{"formula": "In2Ga4AlP7", "sg": "Imm2, orthorhombic", "xc": "DFT (PBE)", "hole effective mass (harmonic mean over directions) [m₀]": 0.245}
{"formula": "CdHgS2", "sg": "P3m1, trigonal", "xc": "Stillinger-Weber (force field)", "atomic volume [A^3/atom]": 25}